Computed values

| formula | space group | method | states at the Fermi level per eV per atom of its element (Ni 3d) | states at the Fermi level per eV per atom of its element (B 2p) | states at the Fermi level per eV per atom of its element (As 4s) | states at the Fermi level per eV per atom of its element (As 4p) |
|---|---|---|---|---|---|---|
| Ni₁₂B₅As | Immm, orthorhombic | r²SCAN | 0.58 | 0.23 | 0.040 | 0.44 |